compound & space group & functional & electron mobility at n = 10¹⁹ cm⁻³ and 600 K (AMSET) [cm²/Vs] \\
\hline
AlAg2BSe4 & I-4 & AMSET without the carriers' screening of phonons (r2SCAN's bands fitted to HSE06's, with spin-orbit coupling) & 91 \\